First-principles data

| crystal | symmetry | theory | formation energy per atom [eV atom⁻¹] |
|---|---|---|---|
| orthorhombic LiBaPt | Pnma | r²SCAN | -0.6 |
| LaPtH | Cmcm | r2SCAN+rVV10 | -0.9 |
| monoclinic CdGa2Se2S2 | C2 | HSE06+D3 | -0.8 |
| Sr2Au3TaO6 | P6322 | r²SCAN | -2.0 |